Simulation summary

According to HSE06 hybrid DFT, C substituting for N (site 1 of 3) in Al5InN3P3 [P3m1] (1 in 12) (remark: doubtful) has a substitution energy E_sub of 1.57 eV.
According to SOGGA11, K substituting for Rb in Sn2RbBr5 [Fmmm] (1 in 4) (remark: doubtful: it includes the strain energy of another functional's geometry) has a substitution energy E_sub of 0.06 eV.